Nb2Ta3Mo4 (P-3m1)
functional: MACE-MPA-0 (machine-learned potential)
E_f: -0.14 eV per atom

MgCdPt₃Si (R3m)
functional: PET-OMAD-S (machine-learned potential)
E_f: -0.66 eV per atom